Computed values

We ran hybrid DFT (HSE06) on the hafnium zirconium nickel arsenide HfZr2Ni4As4 (space group Pm) and found that its calculated band gap with spin-orbit coupling is 0.00 eV.
We ran DFT (r2SCAN) on Mg3PdCu intermetallic (space group Cmcm) and found that its field gradient Vzz (Cu) is 0.38 ×10²¹ V/m², its field gradient's asymmetry (Cu) is 0.06, its quadrupole coupling size (Cu) is 2.02 MHz and its highest NQR line (Cu) is 1.01 MHz.
We ran DFT (r2SCAN) on AgAu2 intermetallic (space group Cmcm) and found that its permittivity at 633 nm (ε1) is -14 and its permittivity at 633 nm (ε2) is 2.2.
We ran DFT (r2SCAN) on RbMgPO4·6H2O (space group Pmn21) and found that its r2SCAN gap without the coupling is 5.53 eV.
We ran DFT (r2SCAN) on Fe7Pt intermetallic (space group Im-3m) and found that its bulk modulus is 196 GPa.
We ran DFT (r2SCAN) on LaYIn6 intermetallic (space group P4/mmm) and found that its states at the Fermi level per eV per atom of its element (La 5d) is 0.57, its states at the Fermi level per eV per atom of its element (La 4f) is 0.17, its states at the Fermi level per eV per atom of its element (Y 4d) is 0.66, its states at the Fermi level per eV per atom of its element (In 5s) is 0.12 and its states at the Fermi level per eV per atom of its element (In 5p) is 0.30.
When Sc3GeS2 (space group P-3m1) is calculated with DFT (r2SCAN), the volume is 18.9 Å³ per atom.
We ran DFT (r2SCAN) on the calcium arsenide CaAs2 (space group Pnma) and found that its plasma frequency is 1.05 eV, its rms Fermi velocity is 3.90 ×10⁵ m/s, its resistivity times mean free path is 188 ×10⁻¹⁶ Ω m², its lowest plasma frequency is 0.46 eV, its highest plasma frequency is 1.62 eV and its resistivity times mean free path along best axis is 91.4 ×10⁻¹⁶ Ω m².